amorphous Si:H (49 at.% H, density 1.760 g/cm³) by r²SCAN+rVV10 (remark: a learned potential made the glass) → harmonic cV at 100 K 0.364 J/(g K), harmonic cV at 150 K 0.554 J/(g K), harmonic cV at 200 K 0.726 J/(g K), harmonic cV at 250 K 0.865 J/(g K), harmonic cV at room temperature 0.975 J/(g K), harmonic cV at 400 K 1.13 J/(g K)
amorphous germanium-tellurium-selenium-sulfur (32 at.% Ge, 24 at.% Te, 25 at.% Se and 19 at.% S) by r²SCAN+rVV10 (remark: a learned potential made the glass) → high-frequency dielectric constant ε∞ 8.35, εs 13.1
amorphous gallium-tellurium-selenium (26 at.% Ga, 38 at.% Te and 36 at.% Se) by r²SCAN with HSE06's shift (remark: a learned potential made the glass; this method failed a lab check: Tauc gap, between like materials) → calculated Tauc bandgap Eg 0.921 eV
amorphous Ba-doped ZrO2 (17 cation % Ba) by r²SCAN+rVV10 (remark: a learned potential made the glass) → mean Born charge of Ba 2.85 e, mean Born charge of O -2.53 e, mean Born charge of Zr 5.00 e